DFT results

TlGaSeTe in Fmmm, +0.8% uniaxial strain along [100] / HSE06@PBE / calculated smallest direct gap 0.654 eV
trigonal Ga4TeSeS2 in P3m1, (0001) plane strained biaxially by -3.6%, remaining dimensions unchanged / PBEsol0 / calculated smallest direct gap 1.650 eV
TiO2 in P3221, on the lattice of GeO2 / PBEsol (remark: doubtful) / mean electron mass 3.60 electron masses [measured: unstrained TiO2 (anatase, I41/amd): electron mass 1 m_e (approximate)]
trigonal Se in P3221 / LDA / bulk modulus 39 GPa [measured: bulk modulus 9.1 GPa (hexagonal, 298 K)]
orthorhombic Hf2TaTiO8 in Pmm2 / HSE06 / calculated band gap 0.00 eV
ordered WS1.5Se0.5, two-dimensional structure, uniaxial strain of +3% parallel to the shortest primitive vector, no Poisson relaxation / LDA (remark: doubtful) / electron affinity 3.94 eV
B20 cobalt monosilicide, biaxial ε∥ = -1%, (001) plane / PBE / energy relative to the unstrained cell 2.861 meV/atom / mean in-plane stress, positive in tension -4.173 GPa
Ge3Si5C4 in Pm, -1.2% biaxial strain in the (100) plane / PBE / density of states within about 0.4 eV of the Fermi level 0.183 states/eV per atom / mean in-plane stress, positive in tension -2.236 GPa
L12 Pt3Ag, (110) plane strained biaxially by +1.5%, remaining dimensions unchanged / PET-OMat-S (machine-learned potential) (remark: without LO-TO splitting) / top optical phonon 178 cm⁻¹
cubic TiOsTe in F-43m / PBEsol / bulk modulus 176 GPa
hexagonal CaIn2AsP in P63mc / PBE+D4 / volume 25.8 Å³ per atom
Ga3Al2As4Sb in R3m, +0.8% biaxial strain in the (0001) plane / GFN1-xTB (tight binding) / energy relative to the unstrained cell 1.101 meV/atom / mean in-plane stress, positive in tension 0.916 GPa